At the r2SCAN+rVV10 level, an unsupported (001) thin film of I41/amd anatase TiO2 with a thickness of 6 metal-atom layers (2×2 cell, with 1 × (O replaced by 2 Cl) on each face per 57 Å² cell) (remark: not checked against measurements) shows a surface stress fxx (x along the 7.55 Å cell edge, tensile > 0) of -0.82 N/m, a tension-positive surface stress at right angles to the cell's 7.55 Å side of 2.53 N/m and a surface shear stress magnitude along the 7.55 Å cell vector of 0.00 N/m.